DFT results

We ran MACE-MPA-0 (machine-learned potential) on MgLu3O [Pm-3m] and found that its Voigt–Reuss–Hill shear modulus is 37.33 GPa, its Hill-averaged Young's modulus is 97.04 GPa, its stiffness matrix element C11 is 109.3 GPa, its stiffness matrix element C12 is 66.51 GPa, its stiffness matrix element C44 is 54.19 GPa and its highest phonon frequency at q = 0 for the cell used in the calculation is 279.9 cm-1.